wurtzite GaN with 33.3% Y on the cation sublattice, (0001) film, -3% epitaxial strain, one Ga₃₂Y₁₆N₄₈ SQS supercell / LDA (remark: not checked against measurements) / electromechanical coupling kt² 3.2 %
F⁻-assisted hydrolysis of the Si–N bond in the silicon nitride cluster model Si(NH₂)₂F-NHSiH₃ in aqueous solution, plus 3 explicit H2O, etchant conc. 1 M, proceeding associatively / PBE0-D3(BJ)/SMD//B3LYP-D4 (remark: this method missed its lab check) / Gibbs energy of the third intermediate relative to the separated reactants (adduct, 25 °C) 35.7 kJ/mol / Gibbs energy of the fourth transition state relative to the separated reactants (Si-N breaks, 25 °C) 41.6 kJ/mol / Gibbs energy of the product complex relative to the separated reactants (25 °C) -35.0 kJ/mol
gas-phase dissociative electron attachment e⁻ + SeMeCl → SeMe + Cl⁻ / CCSD(T)//ωB97X-D3(BJ) (remark: not checked against measurements) / thermochemical threshold energy at 0 K -0.94 eV
m-hafnia, Hf-site Si (Si_Hf), charge -1, spin 1/2, about C1 symmetry, nucleus: Si with 3 O at 1.67 to 1.70 Å, part of the defect and with the most spin / HSE06 (remark: the isotropic part lacks core polarization) / isotropic ²⁹Si hyperfine coupling a -1750 MHz / axial ²⁹Si hyperfine coupling b (A∥ = a + 2b) -60.3 MHz
amorphous In-Zn oxide (In:Zn = 1:5), Zn atom (with a share of the trapped electrons; neighbours O at 1.94, 1.98 and 2.06 Å; nearest metal In at 2.85 Å; 4.37 Å from the defect) at interstitial H (charge -1; as a hydroxyl; nearest metals Zn at 2.3 Å, Zn at 2.4 Å, Zn at 2.4 Å, Zn at 2.5 Å and In at 2.8 Å) / LAK on r2SCAN geometries (remark: such values missed their lab check; a learned potential made the glass; it may ionize in a larger cell; metals trap two of the electrons, and in HSE06 such forms are almost never as stable as charge +1) / quadrupole coupling C_Q of ⁶⁷Zn -18.7 MHz / field-gradient asymmetry η 0.67
indium gallium oxide (amorphous, 1 In per 1 Ga), O atom (bonded to 3 Ga; 3.05 Å from the defect) at interstitial H (charge -1; as a hydroxyl; nearest metals Ga at 2.5 Å, Ga at 2.5 Å, Ga at 2.5 Å, In at 2.5 Å and Ga at 3.1 Å) / HSE06 on r2SCAN geometries (remark: such values missed their lab check; a learned potential made the glass; metals trap two of the electrons, and in HSE06 such forms are almost never as stable as charge +1; includes a lasting rearrangement of the glass) / quadrupole coupling C_Q of ¹⁷O 2.44 MHz
splitting of adsorbed H₂ into 2 adsorbed hydrogen atoms on the ruthenium (0001) surface carrying 5.9 C₂H₅ species per square nanometer, periodic surface cell of 1.02 square nanometres / r2SCAN+rVV10//rev-vdW-DF2 (remark: the same calculation in rev-vdW-DF2 missed its lab check on clean surfaces' barriers; getting through the layer probably has a higher barrier; no saddle, as the path falls straight to the products; the top lies below the separated reactants or products) / energy of the proposed path's top above the separately adsorbed products 1.15 eV / energy of the proposed path's top relative to the gas-phase reactant -0.25 eV
dissociative attachment (e + SrI → Sr + I⁻, gas phase) / CCSD(T)//ωB97X-D3(BJ) (remark: not checked against measurements; the neutral has a lower form) / thermochemical threshold energy at 0 K -0.18 eV
CoH(PF₃)₂ adsorbed on the Co (0001) facet / rev-vdW-DF2 (remark: some starts fell apart, so it may be short-lived) / net Bader charge on the adsorbate -0.46 e / work function change on adsorption (one adsorbate per 0.85 nm²) 0.38 eV / highest harmonic wavenumber of the adsorbate 991 cm-1
In-Ga-Zn oxide (amorphous, 3:1:2 metal atomic ratio), O atom (bonded to 1 In and 3 Zn; 3.25 Å from the defect) at interstitial H (charge -1; as a hydroxyl; nearest metals Ga at 2.3 Å, In at 2.7 Å, In at 2.7 Å, Zn at 3.1 Å and In at 3.2 Å) / HSE06 on r2SCAN geometries (remark: such values missed their lab check; a learned potential made the glass; metals trap two of the electrons, and in HSE06 such forms are almost never as stable as charge +1; includes a lasting rearrangement of the glass) / quadrupole coupling C_Q of ¹⁷O 2.81 MHz
amorphous SiO2 with 4.1 OH per nm², reaction O-H* + Ru(cymene)(chd) → O-Ru(chd)(cymene·H)* (Ru(cymene)(chd) = (1,3-cyclohexadiene)(p-cymene)ruthenium) at a full inhibitor layer of (dimethylamino)trimethylsilane (bound by SiMe3(NMe2) + H* → SiC3H9* + C2H7N; 2.8 per nm²), 1.45 nm² cell, gas at 10 Pa / transition-state theory on rev-vdW-DF2//r2SCAN+rVV10 (remark: not checked against measurements; from a constrained structure, not a true saddle; includes a rearrangement of the surface; one patch of a glass that a learned potential made; the final products' energy is unknown; the slab has a lower form; with estimated vibrations) / log10 of the net rate per site in s⁻¹, ignoring competing reactions (150 °C) -51.6 / log10 of the net rate per site in s⁻¹, ignoring competing reactions (250 °C) -42.3 / log10 of the net rate per site in s⁻¹, ignoring competing reactions (350 °C) -36.0
otherwise H-covered Si(110), band of the bend of SiH bonded to three Si (6 modes per cell) at the reacting site before the step SiH2Cl* → SiH* + HCl(g) (at two bonded surface atoms (Si-SiH2Cl and Si-H)), 1.3 nm² cell / r2SCAN+rVV10 / harmonic wavenumber of the band's lowest mode 609 cm-1 / harmonic wavenumber of the band's highest mode 646 cm-1
glassy InGaZnO₄, Zn atom (bonded to 5 O; 3.19 Å from the defect) at an O vacancy holding one H (charge -1; as H on metal; the missing O was bonded to 2 Ga and 1 Zn; nearest metals Ga at 1.9 Å, Zn at 2.5 Å, Ga at 2.9 Å, Ga at 3.1 Å and In at 3.6 Å) / r2SCAN (remark: such values missed their lab check; a learned potential made the glass; metals trap two of the electrons, and in HSE06 such forms are almost never as stable as charge +1; includes a lasting rearrangement of the glass) / quadrupole coupling C_Q of ⁶⁷Zn -9.7 MHz / field-gradient asymmetry η 0.84
gas-phase dissociative ionization e⁻ + HfCp2Cl → HfCp2 + Cl⁺ + 2 e⁻ / ωB97M-V//ωB97X-D3(BJ) (remark: not checked against measurements; a ground state's spin is unsure) / thermochemical threshold energy at 0 K 18.50 eV
rutile TiO2 with 6 Sn for Ti in 8 formula units, one quasi-random cell, stress-free, space group Cm, the ideal rutile cell's axes a ≤ b / PBEsol on r2SCAN+rVV10 geometries (remark: this method missed its lab check) / optical permittivity along a 4.98 / optical permittivity along b 4.98 / optical permittivity along c 5.58
H₃PO₄-induced Si–F bond rupture in SiF₃-F in aqueous media, extra explicit waters: 3, etchant: 1 M, mechanism: associative, path: alternative to the lowest found / ωB97M-V/SMD//B3LYP-D4 (remark: this method missed its lab check) / Gibbs energy barrier at 25 °C (largest rise from the reactants or any minimum reached first) 66.0 kJ/mol